Calculated properties

The (110) face of vacancy-ordered double perovskite cesium hexachlorotungstate(IV) (7.2 Å film) was studied in r²SCAN, where its nearest-neighbor distance averaged over all atoms equals 2.635 angstrom, its film thickness (nucleus to nucleus) equals 6.830 angstrom and its minimum distance between any two atoms equals 2.355 angstrom. the (11-20) trigonal PbSiGe2 surface (space group P3m1) (4.1 Å film) was studied in PBEsol, where its nearest-neighbor distance averaged over all atoms equals 2.441 angstrom, its film thickness (nucleus to nucleus) equals 3.764 angstrom and its minimum distance between any two atoms equals 2.318 angstrom. Within rev-vdW-DF2, 3R-niobium disulfide is found to have a density of electronic states g(E) within roughly 0.2 eV on either side of the Fermi level of 0.858 states/eV per atom and an avg. Fermi velocity vF of 2.528 10⁵ m/s. A 2D form of orthorhombic ordered W0.5Mo0.5Se2 (space group Pmma) (2 layers) was studied in optB88-vdW, where its electron affinity (EA) equals 4.01 eV.